Simulation summary

At the HSE06 level, SrAuIn2Ge (space group I4mm, no. 107) (uniaxial [110] strain of +0.5%) shows a V/N of 24.8 Å^3/atom. According to HISS+SOC, WOF3 (space group Cmcm) (+2.4% biaxial strain in the (100) plane, other dimensions held) has an average DOS within approximately ±0.2 eV of the Fermi level of 0.161 states/eV per atom. At the WC level, CsLaS2 (space group R3m) shows a theoretical lowest direct band-gap energy E_dir of 2.727 eV. At the r2SCAN level, La2AlZn (space group Cmmm) shows an a-axis length of 5.280 Å, a unit-cell parameter b of 5.284 Å, a unit-cell edge length c of 7.768 Å, a ρ of 5.673 g/cm³, a mean nearest-neighbor separation of 3.269 Å and an average distance from Zn to its 14 nearest neighbors of 3.486 Å.